DFT results

Within transition-state theory on rev-vdW-DF2//r²SCAN+rVV10, the reaction O-H* + HfCp2Cl2 → O-Hf(C5H5)2Cl* + HCl (HfCp2Cl2 = dichlorobis(cyclopentadienyl)hafnium) on amorphous SiO2 with 4.1 OH per 100 Å² of surface (in-plane cell area 1.45 nm², pressure of the gas 10 Pa) (remark: this method missed its lab check on sticking probabilities; a lower path may exist; one patch of a glass that a learned potential made; the adsorbed and transition states count from slightly different forms of the surface; the slab has a lower form) is found to have a log10 of the net rate per site in s⁻¹ at 150 °C, ignoring competing reactions of 0.2, a log10 of the net rate per site in s⁻¹ at 250 °C, ignoring competing reactions of -0.4, a log10 of the net rate per site in s⁻¹ at 350 °C, ignoring competing reactions of -0.9 and a log10 of the net rate per site in s⁻¹ at 450 °C, ignoring competing reactions of -1.2.